a 4-layer stack of H-MoTe2 in AbA BcB AbA BaB stacking (sites lettered from the bottom, anions in capitals) was studied in optB86b-vdW (remark: not checked against measurements), where its lattice constant (fixed at the lone layer's) equals 3.518 Å, its interlayer binding energy (per interface) equals 25.30 meV/Å², its electrostatic potential step (vacuum above minus below) equals -0.3 mV and its out-of-plane 2D polarization (positive upward) equals -0.003 pC/m. Within B2GP-PLYP-D3(BJ)//ωB97X-D3(BJ), the gas-phase dissociative electron attachment e⁻ + TaO(OH) → Ta(OH)⁻ + O (remark: not checked against measurements) is found to have a thermochemical threshold energy at 0 K of 7.88 eV. hexagonal BaPt [P63/mmc, #194] was studied in PBEsol + Boltzmann transport with electron-phonon scattering (remark: the same calculation in r2SCAN missed its lab check on Hall coefficients for a constant mean free path), where its ordinary weak-field Hall coefficient at 295 K (negative if electron-like) (field along a) equals 18.7 ×10⁻¹⁰ m³/C, its ordinary weak-field Hall coefficient at 295 K (negative if electron-like) (field along c) equals 9.05 ×10⁻¹⁰ m³/C, its ordinary weak-field Hall coefficient at 295 K (negative if electron-like) (averaged over directions) equals 15.5 ×10⁻¹⁰ m³/C and its phonon-limited Hall mobility at 295 K (from the means over directions) equals 56 cm²/(V s). the aqueous cleavage of the Ge-O bond of GeCl(OH)2-OGeH3 (a cluster model of GeO2) by H3PO4 (3 further explicit waters, etchant at 1 mol/L, associative path) was studied in r2SCAN-D4/SMD//B3LYP-D4 (remark: this method missed its lab check), where its Gibbs energy of the reactant complex relative to the separated reactants (25 °C) equals 5.0 kJ/mol, its Gibbs energy of the first transition state relative to the separated reactants (Ge-O forms, 25 °C) equals 18.0 kJ/mol, its Gibbs energy of the first intermediate relative to the separated reactants (adduct, 25 °C) equals -0.9 kJ/mol, its Gibbs energy of the second transition state relative to the separated reactants (H transfer, 25 °C) equals 10.4 kJ/mol, its Gibbs energy of the second intermediate relative to the separated reactants (adduct, 25 °C) equals 13.5 kJ/mol and its Gibbs energy of the product complex relative to the separated reactants (25 °C) equals 28.8 kJ/mol. Within PBEsol, a superlattice of alternating (111) layers of perovskite SrTiO3 and SrHfO3 (1 and 1 cation planes in turn, stress-free, space group P21/c) (remark: not checked against measurements) is found to have a calculated band gap of 2.81 eV. a free pair of neutral calcium and cobalt atoms (lowest electronic state found, relative to the separate atoms) was studied in scalar-relativistic PBE0 (remark: not checked against measurements), where its interaction energy (0.2 Å apart) equals 10126.0 eV, its interaction energy (0.25 Å apart) equals 6265.1 eV, its interaction energy (0.3 Å apart) equals 4021.1 eV, its interaction energy (0.35 Å apart) equals 2693.2 eV, its interaction energy (0.4 Å apart) equals 1884.9 eV and its interaction energy (0.45 Å apart) equals 1372.4 eV. Within transition-state theory on ωB97M-V//r2SCAN+rVV10, HfCl4 adsorbed on a full inhibitor layer of butanethiol (bound by BuSH → C4H9S* + H*; 0.7 per nm²) on amorphous SiO2 dried to 1.4 free OH per nm², with strained Si atoms exposed (1.45 nm² cell) (remark: not checked against measurements; one patch of a glass that a learned potential made; the slab has a lower form; with estimated vibrations) is found to have a Arrhenius activation energy of molecular desorption (250 °C) of 1.18 eV, a log10 of the rate constant of molecular desorption in s⁻¹ (150 °C) of 3.7, a log10 of the rate constant of molecular desorption in s⁻¹ (250 °C) of 6.4 and a log10 of the rate constant of molecular desorption in s⁻¹ (350 °C) of 8.2. Within r2SCAN+rVV10, calcium-doped tetragonal Hf0.5Zr0.5O2 (space group P42/nmc) with Ca on 3.12% of its cation sites and compensating vacancies on 1.56% of its O sites (clamped to the polar phase's (111) plane at -3% biaxial strain, in its own lowest orientation, one quasi-random Zr16Hf15CaO63 cell) (remark: the tetragonal cell is distorted, and is tetragonal only on average) is found to have an effective coordination number of Ca of 6.4, a mean bond length of Ca of 2.316 Å, an effective coordination number of Hf of 6.4, a mean bond length of Hf of 2.115 Å, an effective coordination number of Zr of 6.3 and a mean bond length of Zr of 2.130 Å. a free pair of neutral hafnium and gold atoms (lowest electronic state found) was studied in scalar-relativistic r2SCAN, where its highest occupied orbital energy (0.45 Å apart) equals -3.62 eV, its highest occupied orbital energy (0.5 Å apart) equals -2.86 eV, its highest occupied orbital energy (0.6 Å apart) equals -3.96 eV, its highest occupied orbital energy (0.7 Å apart) equals -3.97 eV, its highest occupied orbital energy (0.8 Å apart) equals -4.28 eV and its highest occupied orbital energy (0.9 Å apart) equals -4.30 eV. Within HSE06-D3(BJ)//r2SCAN+rVV10, the reaction O-H* + Hf(MeCp)2Me2 → O-Hf(MeCp)2Me* + CH4 (Hf(MeCp)2Me2 = dimethylbis(methylcyclopentadienyl)hafnium) at a full inhibitor layer of bis(dimethylamino)dimethylsilane (bound by SiMe2(NMe2)2 + H* → SiC4H12N* + C2H7N; 1.7 per nm²), less one molecule per cell, on a-HfO2 (6.7 OH/nm²) (1.19 nm² cell) (remark: not checked against measurements; one patch of a glass that a learned potential made) is found to have a transition-state energy (relative to the separated reactants) of -0.45 eV, an activation barrier (from the adsorbed state) of 1.16 eV, a shift of the transition-state energy by the inhibitor (inhibited less uninhibited surface, each at its best site) of 0.17 eV, a reaction energy (from the separated reactants to the adsorbed products) of -2.48 eV and a reaction energy (from the separated reactants to the separated products) of -2.18 eV. An ordered monolayer of the phosphonic acid C12H27O3P (R-PO(OH)2 → RPO3* + H2, R = dodecyl) on clean Cu(111) was studied in rev-vdW-DF2 (remark: not checked against measurements; a small difference, which magnifies errors; at one density or more, includes a rearrangement of the surface; at one density or more, without spin, though the layer may be magnetic), where its reaction energy per added molecule (on going from 4.55 to 5.21 per nm², negative if favourable) equals 1.6 eV. Within r2SCAN+rVV10, AlMe2Cl adsorbed on bare TiN(111), ending in Ti (coverage 1.08 per nm², intact) (remark: the slab's magnetism is unchecked; the slab's magnetism is probably much exaggerated; at best metastable, as a reacted form is lower in r2SCAN+rVV10) is found to have a deformation energy of the surface of 0.15 eV, a deformation energy of the adsorbate of 3.07 eV, an interaction energy of the deformed adsorbate and surface of -6.11 eV and a nonlocal dispersion term of the adsorption energy of -0.52 eV. cyclo[CH2CH2CH2CHCH] adsorbed on Mo/Si-terminated tetragonal MoSi2(110) was studied in rev-vdW-DF2, where its zero-point energy change on adsorption equals -0.01 eV, its net Bader charge on the adsorbate equals -1.24 e, its work function change on adsorption (one adsorbate per 1.25 nm²) equals -0.54 eV and its highest harmonic wavenumber of the adsorbate equals 2997 cm-1. Within ωB97X-D3(BJ), gaseous RuCl(NH2)⁺ (quartet, cation of: amidochlororuthenium) is found to have a zero-point energy of 0.735 eV, a lowest harmonic wavenumber of 125 cm-1 and a highest harmonic wavenumber of 3574 cm-1. the reaction Ru(Cp)* + H* → Ru* + CpH* on Ru(10-15) was studied in harmonic transition-state theory on rev-vdW-DF2 (remark: this method missed its lab check on barriers; the saddle is only one stage's, and another may be higher; the barrier may be far too high, as the path may not begin at the reactant's lowest pose; DFT didn't follow the whole path), where its log10 of the forward rate constant in s⁻¹ (200 °C, per site at unit coverages) equals -3.9, its log10 of the forward rate constant in s⁻¹ (300 °C, per site at unit coverages) equals -1.0, its log10 of the forward rate constant in s⁻¹ (400 °C, per site at unit coverages) equals 1.1 and its log10 of the backward rate constant in s⁻¹ (300 °C, per site at unit coverages) equals 7.0. Within r2SCAN, a lutetium antisite on the aluminum site in cubic Al3Lu [Pm-3m, #221] is found to have a relaxation volume (216-site supercell) of 17.6 Å³, a distance from the defect atom to the nearest Al atom of 2.99 Å and a Bader charge of the Lu defect atom of 1.04 e.